aktashite (Cu$_{6}$Hg$_{3}$As$_{4}$S$_{12}$) (uniaxial strain ε = -3% along [0001]) was studied in PBEsol, where its theoretical band gap equals 0.37 eV.

Within revPBE, BaCuOF in P4/nmm is found to have a theoretical band gap of 0.43 eV.

Within PBEsol, PbWS4 in I41/a is found to have a theoretical band gap of 0.72 eV.

Within r2SCAN+rVV10, Ba$_{2}$TiPbO$_{6}$ in Amm2, no. 38 (-4.5% [100] uniaxial strain, lateral dimensions fixed) is found to have a theoretical band gap of 1.68 eV.

Within HSE06, NaCuH2Se2 in Pccm (on the lattice of NaCuH2S2) is found to have a theoretical band gap of 2.63 eV.

Within mBJ, ordered Sn$_{0.5}$Ge$_{0.5}$AlO$_{3}$ in R3, no. 146 is found to have a theoretical band gap of 2.24 eV.

Within PBE, ordered RuGe$_{0.25}$Si$_{0.75}$ in R3, no. 146 (biaxially strained by -4.5% in the (0001) plane) is found to have a theoretical band gap of 0.00 eV.

Within HSE06@PBE, Ga$_{3}$PAs$_{2}$ in P3m1, no. 156 ((0001) plane strained biaxially by +1.5%, remaining dimensions unchanged) (remark: doubtful: the k-mesh, or the interpolation on it, may be too coarse) is found to have a theoretical band gap of 1.02 eV.

Within optB88-vdW, 1T-TaSe$_{2}$ (biaxially strained by -4.5% in the (0001) plane) is found to have a theoretical band gap of 0.00 eV. Measurements on unstrained TaSe2 (2H, P63/mmc) find a band gap of 0 eV (a metal, no gap).

AlSb was studied in LDA, where its theoretical band gap equals 1.07 eV. In the lab, it shows a band gap of 1.58 eV (zincblende, 300 K).

Within PBEsol, YInN2 in P21/m (+1.5% biaxial strain in the (010) plane) is found to have a theoretical band gap of 0.58 eV.

Within HSE06@PBE, ZrO$_{2}$ in Pa$\bar{3}$, no. 205 (at a pressure of 8 GPa) is found to have a theoretical band gap of 5.33 eV. As measured, ZrO2 (phase not stated) at ambient pressure has a band gap of 5.8 eV.

ordered Sn$_{0.5}$Ge$_{0.25}$Si$_{0.25}$O$_{2}$ in Cmm2, no. 35 was studied in LDA, where its theoretical band gap equals 1.40 eV.

ScGa3O6 in Cm (+2% biaxial strain in the (001) plane) was studied in TPSS, where its theoretical band gap equals 2.77 eV.

Within HSE06@PBE, ordered InAl$_{0.5}$Ga$_{0.5}$O$_{3}$ in R3, no. 146 (at a pressure of 9 GPa) is found to have a theoretical band gap of 4.06 eV.

Within HSE06, ScNbP$_{2}$Br$_{2}$ in Pm, no. 6 is found to have a theoretical band gap of 1.19 eV.